DFT results

At the optB88-vdW level, the neutral O interstitial in monoclinic Pd₄Hf₃Ge₂Si₂ (space group C2/m) (33-atom cell, chemical potentials of the pure elements) (remark: doubtful: it includes the strain energy of another functional's geometry) shows a formation energy of -2.63 eV. At the HSE06+D3(BJ) level, a neutral W vacancy (next to 3 S and 3 Se) in NbW3S6Se2 (space group Imm2) (24-atom cell, from the pure elements) (remark: doubtful: it includes the strain energy of another functional's geometry) shows a formation energy of 5.96 eV. According to SevenNet-l3i5 (machine-learned potential), a neutral N monovacancy (site 10 of 16) in triclinic ordered Si₁.₂₅Ge₁.₇₅N₄ (space group P1) (28-atom cell, chemical potentials of the pure elements) has a formation energy of 2.72 eV. According to OFR2, a neutral N monovacancy (site 5 of 5) in monoclinic In₂B₃N₅ (space group Cm) (30-atom cell, chemical potentials of the pure elements) (remark: doubtful: it includes the strain energy of another functional's geometry) has a formation energy of 4.34 eV.